RePr2C2 (Pnma, No. 62)
functional: r2SCAN
praseodymium 5d occupation number per atom: 2.1
EF-referenced center of mass of the occupied Pr 5d partial DOS: -2.46 eV
rhenium 5d occupation number per atom: 5.7
EF-referenced center of mass of the occupied Re 5d partial DOS: -3.20 eV
carbon 2p occupation number per atom: 3.2
EF-referenced center of mass of the occupied C 2p partial DOS: -3.26 eV

CaF2-type cobalt disilicide
functional: r2SCAN
cobalt 3d occupation number per atom: 8.1
EF-referenced center of mass of the occupied Co 3d partial DOS: -2.24 eV
silicon 3p occupation number per atom: 2.8
EF-referenced center of mass of the occupied Si 3p partial DOS: -4.58 eV

Al4Ta2Sc (I4/mmm, No. 139)
functional: r2SCAN
scandium 3d occupation number per atom: 1.8
EF-referenced center of mass of the occupied Sc 3d partial DOS: -1.49 eV
tantalum 5d occupation number per atom: 4.2
EF-referenced center of mass of the occupied Ta 5d partial DOS: -2.03 eV
aluminum 3p occupation number per atom: 2.3
EF-referenced center of mass of the occupied Al 3p partial DOS: -3.05 eV

La4Ag2In5 (P2/m)
functional: r2SCAN
lanthanum 5d occupation number per atom: 2.2
EF-referenced center of mass of the occupied La 5d partial DOS: -1.85 eV
lanthanum 4f occupation number per atom: 0.1
EF-referenced center of mass of the occupied La 4f partial DOS: -1.19 eV
silver 4d occupation number per atom: 9.7
EF-referenced center of mass of the occupied Ag 4d partial DOS: -5.23 eV

Au3Cs6I2Br (C2/m, No. 12)
functional: r²SCAN+rVV10
cesium 5p occupation number per atom: 6.0
centre of gravity of the occupied Cs 5p states with respect to the top of the valence band: -7.34 eV
gold 5d occupation number per atom: 10
centre of gravity of the occupied Au 5d states with respect to the top of the valence band: -1.07 eV
iodine 5p occupation number per atom: 5.7
centre of gravity of the occupied I 5p states with respect to the top of the valence band: -0.88 eV

Sb6O5F8 (P1, No. 1)
functional: r²SCAN+rVV10
fluorine 2p occupation number per atom: 5.6
centre of gravity of the occupied F 2p states with respect to the top of the valence band: -4.02 eV

NiGa2O4 (R3m)
functional: r²SCAN+U
oxygen 2p occupation number per atom: 5.0
centre of gravity of the occupied O 2p states with respect to the top of the valence band: -3.53 eV

CaLaSbTe (R3m)
functional: r²SCAN+rVV10
lanthanum 5d occupation number per atom: 1.9
lanthanum 4f occupation number per atom: 0.2
centre of gravity of the occupied La 4f states with respect to the top of the valence band: -1.08 eV
antimony 5s occupation number per atom: 1.6
centre of gravity of the occupied Sb 5s states with respect to the top of the valence band: -8.06 eV
antimony 5p occupation number per atom: 4.3

Ba3Sr3In2Ga (P-62m)
functional: r2SCAN
gallium 4s occupation number per atom: 1.7
EF-referenced center of mass of the occupied Ga 4s partial DOS: -5.48 eV
gallium 4p occupation number per atom: 3.4
EF-referenced center of mass of the occupied Ga 4p partial DOS: -0.90 eV

lanthanum chromate(V) (I41/amd, No. 141)
functional: r²SCAN+U
lanthanum 5d occupation number per atom: 1.1
centre of gravity of the occupied La 5d states with respect to the top of the valence band: -4.57 eV
lanthanum 4f occupation number per atom: 0.2
centre of gravity of the occupied La 4f states with respect to the top of the valence band: -3.59 eV
chromium 3d occupation number per atom: 3.9
centre of gravity of the occupied Cr 3d states with respect to the top of the valence band: -5.00 eV

MnSrTl2F6 (Pmmn, No. 59)
functional: r²SCAN+U
fluorine 2p occupation number per atom: 5.7
centre of gravity of the occupied F 2p states with respect to the top of the valence band: -4.07 eV

Nb3NiAl2N (Fd-3m)
functional: r2SCAN
nitrogen 2p occupation number per atom: 4.0
EF-referenced center of mass of the occupied N 2p partial DOS: -5.95 eV